{"formula": "Ba2Ca7Se3Te6", "sg": "Cm", "xc": "r2SCAN+D4", "remark": "doubtful: it includes the strain energy of another functional's geometry", "E_mix (ref. Ca3SeTe2 and Ba3SeTe2, both P-3m1) [meV/atom]": 39.18}